With r²SCAN, we obtain for ordered Ni3Sn0.75Ge0.25 (P4/mmm) a principal component of the electric field gradient at the germanium site of -1.09 ×10²¹ V/m², a Ge-site field-gradient asymmetry parameter of 0.00, an unsigned quadrupole coupling constant (QCC) of Ge of 5.17 MHz and a max. NQR freq. (Ge) of 0.862 MHz.
Calculations on intermetallic Ba2RhCu (P6_3/mmc) with r²SCAN+rVV10 yield a principal component of the electric field gradient at the barium site of -5.91 ×10²¹ V/m², a Ba-site field-gradient asymmetry parameter of 0.00, an unsigned quadrupole coupling constant (QCC) of Ba of 33.7 MHz, a max. NQR freq. (Ba) of 16.9 MHz, a principal component of the electric field gradient at the rhodium site of 6.37 ×10²¹ V/m² and a Rh-site field-gradient asymmetry parameter of 0.00.
Calculations on LiBaYCl6 (lithium barium yttrium chloride) (P-31c) with r²SCAN+rVV10 yield a principal component of the electric field gradient at the lithium site of -0.017 ×10²¹ V/m², a Li-site field-gradient asymmetry parameter of 0.00, an unsigned quadrupole coupling constant (QCC) of Li of 0.016 MHz, a max. NQR freq. (Li) of 0.008 MHz, a principal component of the electric field gradient at the barium site of -1.70 ×10²¹ V/m² and a Ba-site field-gradient asymmetry parameter of 0.00.
With r²SCAN, we obtain for intermetallic Mn2CoRu (P4/mmm) a principal component of the electric field gradient at the manganese site of 0.06 ×10²¹ V/m², a Mn-site field-gradient asymmetry parameter of 0.00, an unsigned quadrupole coupling constant (QCC) of Mn of 0.511 MHz, a max. NQR freq. (Mn) of 0.153 MHz, a principal component of the electric field gradient at the cobalt site of 1.57 ×10²¹ V/m² and a Co-site field-gradient asymmetry parameter of 0.00.
With r²SCAN, we obtain for La2CuTiS5 (lanthanum copper titanium sulfide) (Cmc2_1) a principal component of the electric field gradient at the copper site of 4.84 ×10²¹ V/m², a Cu-site field-gradient asymmetry parameter of 0.25, an unsigned quadrupole coupling constant (QCC) of Cu of 25.8 MHz, a max. NQR freq. (Cu) of 13.0 MHz, a principal component of the electric field gradient at the titanium site of 1.70 ×10²¹ V/m² and a Ti-site field-gradient asymmetry parameter of 0.10.
Calculations on intermetallic NbMoRh6 (P4/mmm) with r²SCAN yield a principal component of the electric field gradient at the niobium site of -0.68 ×10²¹ V/m², a Nb-site field-gradient asymmetry parameter of 0.00, an unsigned quadrupole coupling constant (QCC) of Nb of 5.28 MHz, a max. NQR freq. (Nb) of 0.880 MHz, a principal component of the electric field gradient at the molybdenum site of 0.75 ×10²¹ V/m² and a Mo-site field-gradient asymmetry parameter of 0.00.
Calculations on Pd2AuO4 (palladium gold oxide) (I4_1/a) with r²SCAN yield a principal component of the electric field gradient at the oxygen site of -13.1 ×10²¹ V/m², an O-site field-gradient asymmetry parameter of 0.23, an unsigned quadrupole coupling constant (QCC) of O of 8.12 MHz and a max. NQR freq. (O) of 2.41 MHz.
Calculations on BaCu2Ga3 (P6/mmm) with r²SCAN yield a principal component of the electric field gradient at the barium site of 8.09 ×10²¹ V/m², a Ba-site field-gradient asymmetry parameter of 0.00, an unsigned quadrupole coupling constant (QCC) of Ba of 46.2 MHz, a max. NQR freq. (Ba) of 23.1 MHz, a principal component of the electric field gradient at the copper site of -1.32 ×10²¹ V/m² and a Cu-site field-gradient asymmetry parameter of 0.00.
Calculations on SrCaMgSbAs (Cmc2_1) with r²SCAN+rVV10 yield a principal component of the electric field gradient at the strontium site of 1.97 ×10²¹ V/m², a Sr-site field-gradient asymmetry parameter of 0.56, an unsigned quadrupole coupling constant (QCC) of Sr of 14.5 MHz, a max. NQR freq. (Sr) of 2.35 MHz, a principal component of the electric field gradient at the calcium site of 1.58 ×10²¹ V/m² and a Ca-site field-gradient asymmetry parameter of 0.57.
With r²SCAN, we obtain for Ca2MnIr4Si3 (calcium manganese iridium silicide) (P-4m2) a principal component of the electric field gradient at the calcium site of 0.97 ×10²¹ V/m², a Ca-site field-gradient asymmetry parameter of 0.07, an unsigned quadrupole coupling constant (QCC) of Ca of 0.959 MHz, a max. NQR freq. (Ca) of 0.205 MHz, a principal component of the electric field gradient at the manganese site of 1.22 ×10²¹ V/m² and a Mn-site field-gradient asymmetry parameter of 0.00.
Calculations on KCaPSe4 (P2_1/m) with r²SCAN+rVV10 yield a principal component of the electric field gradient at the potassium site of 1.06 ×10²¹ V/m², a K-site field-gradient asymmetry parameter of 0.50, an unsigned quadrupole coupling constant (QCC) of K of 1.54 MHz, a max. NQR freq. (K) of 0.801 MHz, a principal component of the electric field gradient at the calcium site of 1.57 ×10²¹ V/m² and a Ca-site field-gradient asymmetry parameter of 0.79.
Calculations on intermetallic InGa4Al (C2/m) with r²SCAN yield a principal component of the electric field gradient at the indium site of 2.30 ×10²¹ V/m², an In-site field-gradient asymmetry parameter of 0.29, an unsigned quadrupole coupling constant (QCC) of In of 42.9 MHz, a max. NQR freq. (In) of 7.09 MHz, a principal component of the electric field gradient at the aluminum site of 0.29 ×10²¹ V/m² and an Al-site field-gradient asymmetry parameter of 0.99.
Calculations on intermetallic PtAuZn4 (C2/m) with r²SCAN yield a principal component of the electric field gradient at the zinc site of 2.89 ×10²¹ V/m², a Zn-site field-gradient asymmetry parameter of 0.96, an unsigned quadrupole coupling constant (QCC) of Zn of 8.52 MHz and a max. NQR freq. (Zn) of 2.27 MHz.
Calculations on Y2CH2 (P-3m1) with r²SCAN yield a principal component of the electric field gradient at the yttrium site of 1.36 ×10²¹ V/m², an Y-site field-gradient asymmetry parameter of 0.00, a principal component of the electric field gradient at the carbon site of 0.61 ×10²¹ V/m², a C-site field-gradient asymmetry parameter of 0.00, a principal component of the electric field gradient at the hydrogen site of 0.05 ×10²¹ V/m² and a H-site field-gradient asymmetry parameter of 0.00.
With r²SCAN, we obtain for BaY2O4 (barium yttrium oxide) (Pnma) a principal component of the electric field gradient at the barium site of -9.90 ×10²¹ V/m², a Ba-site field-gradient asymmetry parameter of 0.33, an unsigned quadrupole coupling constant (QCC) of Ba of 56.5 MHz and a max. NQR freq. (Ba) of 28.8 MHz.
Calculations on BaPdSc2Se4 (barium palladium scandium selenide) (Cmcm) with r²SCAN yield a principal component of the electric field gradient at the barium site of 4.99 ×10²¹ V/m², a Ba-site field-gradient asymmetry parameter of 0.46, an unsigned quadrupole coupling constant (QCC) of Ba of 28.5 MHz, a max. NQR freq. (Ba) of 14.7 MHz, a principal component of the electric field gradient at the scandium site of 1.35 ×10²¹ V/m² and a Sc-site field-gradient asymmetry parameter of 0.60.